Simulation summary

With HSE12s, we obtain for NaSr2AsO [P4/mmm] a CBM effective mass of 0.24 m_0.

With GGA-PBEsol, we obtain for ordered ZnSe0.25Te0.75 [I-42m] a CBM effective mass of 0.09 m_0.